Calculations on a nanosheet of CaThI6 [C2/m, monoclinic] (2 ML) with rVV10 yield a calculated band gap of 2.62 eV.

With HSE06 hybrid DFT, we obtain for Cr4AgZnTe4Se4 [Imm2, orthorhombic] a calculated band gap of 0.00 eV.

Calculations on CoPt5 [Cmmm, orthorhombic] with N12 yield a calculated band gap of 0.00 eV.

With r2SCAN meta-GGA, we obtain for a (10-10)-oriented slab of Sr2Ag6Sn (approximately 10 Å thick, indexed in the ordered unit cell, with Cu on the outermost Ag sites) a calculated band gap of 0.00 eV.

With r2SCAN+SOC, we obtain for the (110) face of TiRuRhZn [P4mm, tetragonal] (6.5 Å thick film) a calculated band gap of 0.00 eV.

Calculations on the (101) face of trirutile-type lithium hexafluorogermanate (8.1 Å thick film) with r2SCAN+rVV10 yield a calculated band gap of 7.44 eV.

With r2SCAN+D3(BJ)-ATM, we obtain for the (11-20) face of GaAl3N3As [P3m1, trigonal] (8.2 Å thick film) a calculated band gap of 0.60 eV.

With MS-B86bl, we obtain for the (100) face of TaNb2Si2 [P4/mbm, tetragonal] (6.7 Å thick film) a calculated band gap of 0.00 eV.

With HSE06 hybrid DFT, we obtain for the (10-10) face of IrNi2Sb6 [P-31m, trigonal] (11.5 Å thick film) a calculated band gap of 0.00 eV.

Calculations on the (001) surface of Hf2VC3 [I4/mmm] (13.3 Å film) with HSE12s yield a calculated band gap of 0.00 eV.

Calculations on Sc9Bi3CN2 [P-3m1] with TM yield a calculated band gap of 0.00 eV.

Calculations on the (10-11) face of HgBi2 [P-3m1, trigonal] (9.4 Å thick film) with PBEsol+D3(BJ) yield a calculated band gap of 0.00 eV.

Calculations on a (010)-oriented slab of Sr3PdCu (approximately 8 Å thick, indexed in the ordered unit cell, with Ca on the outermost Sr sites) with DFT (PBEsol) yield a calculated band gap of 0.00 eV.

Calculations on the (001) face of BeTlCl3 [C2/m, monoclinic] (10.5 Å thick film) with DFT-LDA yield a calculated band gap of 3.96 eV.

With r2SCAN+rVV10, we obtain for a nanosheet of Zr3TiS8 [R-3m, rhombohedral] (2 ML) a calculated band gap of 0.92 eV.

With HSE06 hybrid DFT, we obtain for the (10-10) face of LaIrSn [P-62m, hexagonal] (12.9 Å thick film) a calculated band gap of 0.00 eV.